Simulation summary

Calculations on ZrCoZn (space group #63) (+0.8% uniaxial strain along [001]) with HISS yield a N(E) within ~0.2 eV of E_F of 0.389 states/eV per atom, a ΔE vs. the undeformed cell of 0.541 meV per atom and a uniaxial normal stress (compression negative) of 1.407 GPa.
With DFT (r2SCAN), we obtain for SrIrGe2 (space group R-3m) (on the lattice of SrNiGe2) a N(E) within ~0.2 eV of E_F of 0.442 states/eV per atom, a mean magnitude of the group velocity on the Fermi surface of 5.141 10⁵ m/s, a direction-averaged Drude plasma frequency of 4.394 eV, a free-carrier plasma energy in the ab plane of 5.200 eV, a c-axis Drude plasma frequency of 1.958 eV and a ρ_0λ averaged over transport directions of 16.06 10⁻¹⁶ Ω m².
With hybrid DFT (HSE06), we obtain for SnMoTe4 (space group #187) (on the lattice of TiMoTe4) a N(E) within ~0.2 eV of E_F of 0.324 states/eV per atom.
Calculations on Ca3IrC4 (space group #12) with hybrid DFT (HSE06) yield a N(E) within ~0.2 eV of E_F of 0.174 states/eV per atom, a G_H of 32.27 GPa, an aggregate Young's modulus Y (VRH) of 84.02 GPa, a ν_H of 0.302, a longitudinal wave speed c_L in a polycrystal of 4.961 km s⁻¹ and a polycrystalline shear wave velocity of 2.644 km s⁻¹.